| formula | symmetry | method | remark | net magnetic moment [μB per atom] |
|---|---|---|---|---|
| KNa2CrO4 | I-42m | r2SCAN+U | - | 0.00 |
| LiMgAs | F-43m, cubic | HSEsol | - | 0.00 |
| CsThI2Cl3 | Imma, orthorhombic | r2SCAN | - | 0.00 |
| ordered Hf0.75Ti0.25 | R3m, rhombohedral | r2SCAN | - | 0.00 |
| Rb3Cu8S6 | C2/m, monoclinic | r2SCAN | - | 0.00 |
| VTcCl6 | P31m, trigonal | r2SCAN+rVV10 | - | 0.00 |
| LuAuSe2 | Pnnm, orthorhombic | r2SCAN+rVV10 | - | 0.00 |
| spinel ZnIn2O4 | - | r2SCAN+U | - | 0.00 |
| TlSmS2 | R-3m, rhombohedral | r2SCAN+rVV10 | 4f moments left out | 0.00 |
| ScPt2Sn | P63/mmc, hexagonal | r2SCAN | - | 0.00 |
| Rb2CdO2 | Pbcn, orthorhombic | PBE | - | 0.00 |
| SmMgTl | P-62m | PBE | 4f moments left out | 0.00 |